* Rb2Pt3S4 in Fmmm: DFT (PBEsol) conduction-band effective mass 0.84 m_0
* Sr3MgSe2S2 in P4mm, 4 + 4 superlattice: r2SCAN meta-GGA (remark: doubtful: the result may have an error that comes from the set-up or the analysis) conduction-band effective mass 0.45 m_0
* InBiV2O8 in P2/c, 2 + 2 superlattice: DFT (PBEsol) conduction-band effective mass 1.34 m_0
* BaGaBi in P3m1: GLLB-SC conduction-band effective mass 0.28 m_0
* LiNbO3-type zinc tin trioxide: HSE06 hybrid DFT conduction-band effective mass 0.23 m_0
* Sn₂ZnCdTe₄ in P3m1, 1 + 1 superlattice: r2SCAN+rVV10 (remark: doubtful: the gap is so narrow that the bands may be inverted) conduction-band effective mass 0.30 m_0
* Sr₂MgZnP₂F₂ in P2₁/m, 2 + 2 superlattice: r2SCAN meta-GGA conduction-band effective mass 0.37 m_0
* ordered ZnS₀.₅Se₀.₅ in I4̄2d: DFT (PBEsol) conduction-band effective mass 0.13 m_0